At the PW91 level, Sr$_3$CaZn$_2$N$_4$ (space group Amm2, No. 38) (remark: doubtful: it includes the strain energy of another functional's geometry) shows a mixing enthalpy with respect to I4/mmm Ca$_2$ZnN$_2$ and I4/mmm Sr$_2$ZnN$_2$ of 18.73 meV per atom.